Computed values

When the N-for-O substitution with H introduced near the bixbyite In2O3(001)/amorphous Al2O3 heterointerface (7.2 Å from interface 1, on the bixbyite In2O3 side) is calculated with TASK (remark: one site in one model; one charge is only metastable; the passivant doesn't stay bonded at the defect; a nearby site is lower; a lower state of another sort isn't counted; includes a wider rearrangement of the stack; an unsure charge correction; its depth differs with its charge; the same calculation in HSE06 missed its lab check), the transition level above valence band of bixbyite In2O3 (+6/+5) is -0.08 eV.